## reaction RuCl4* → RuCl3* + Cl* on Ru/Si-terminated CsCl-type RuSi(110)
harmonic transition-state theory on r²SCAN+rVV10//rev-vdW-DF2 results
remark: the same calculation in rev-vdW-DF2 missed its lab check on barriers; may be bound too weakly, as this method favours another spin; further bonds break past the saddle
log10 of the rate constant of the forward reaction in s⁻¹ at 200 °C: 9.6
log10 of the rate constant of the forward reaction in s⁻¹ at 300 °C: 10.3
log10 of the rate constant of the forward reaction in s⁻¹ at 400 °C: 10.7
log10 of the reverse rate constant in s⁻¹ at 300 °C, per site at unit coverages: 10.3
log10 of the reactive sticking coefficient at 300 °C: 0.0

## elementary step MoHOF$_{3}$* + * → MoOF$_{3}$* + H* on Mo(110)
harmonic transition-state theory on r²SCAN+rVV10//rev-vdW-DF2 results
remark: the same calculation in rev-vdW-DF2 missed its lab check on barriers
log10 of the rate constant of the forward reaction in s⁻¹ at 200 °C: 11.5
log10 of the rate constant of the forward reaction in s⁻¹ at 300 °C: 11.8
log10 of the rate constant of the forward reaction in s⁻¹ at 400 °C: 12.1
log10 of the reverse rate constant in s⁻¹ at 300 °C, per site at unit coverages: 5.5

## reaction SiN(CH3)2* → N(CH3)2* + Si* on Si-terminated C49-TiSi2(021) (axes a < c < b)
harmonic transition-state theory on rev-vdW-DF2 results
remark: this method missed its lab check on barriers
log10 of the rate constant of the forward reaction in s⁻¹ at 200 °C: 4.9
log10 of the rate constant of the forward reaction in s⁻¹ at 300 °C: 6.1
log10 of the rate constant of the forward reaction in s⁻¹ at 400 °C: 7.0
log10 of the reverse rate constant in s⁻¹ at 300 °C, per site at unit coverages: 6.6

## elementary reaction chain-C6* → CCCC* + C2* on NiSi(111) (Ni/Si termination), chain-C6: a chain of bare carbon atoms
harmonic transition-state theory on RPBE//rev-vdW-DF2 results
remark: the surface itself rearranges; the saddle has no imaginary mode on a rigid slab; the barrier may be too low, as DFT didn't follow the whole path
log10 of the rate constant of the forward reaction in s⁻¹ at 200 °C: 2.3
log10 of the rate constant of the forward reaction in s⁻¹ at 300 °C: 4.3
log10 of the rate constant of the forward reaction in s⁻¹ at 400 °C: 5.7